Simulation summary

Crystal, Symmetry, Case, Functional, Theoretical energy band gap [eV], expt.
rock salt CdTe, Fm-3m, uniaxial [001] strain of +1.6%, HSE06, 0.00, unstrained CdTe (F-43m): band gap = 1.45 eV (298 K)